Simulation summary

Zn diffusion along the Σ5 (210)[001] symmetric tilt grain boundary in fcc Al by GGA-PBEsol (remark: the same calculation in r2SCAN missed its lab check) => energy of the substitutional Zn above the most stable state of Zn there 0.01 eV, energy of the pair of substitutional Zn and a vacancy on Al sites above the most stable state of Zn there 0.41 eV, energy of the Zn interstitial or interstitialcy above the most stable state of Zn there 0.00 eV